Simulation summary

According to GGA-PBE, wurtzite InSb [P63mc, #186] (-1.6% biaxial strain parallel to (0001)) has an E_strain of 4.902 meV atom⁻¹ and a mean in-plane stress σ∥ (positive = tensile) of -1.382 GPa. According to AM05, orthorhombic BaPbTi2O6 [Amm2, #38] has a heat of formation of -2.84 eV atom⁻¹.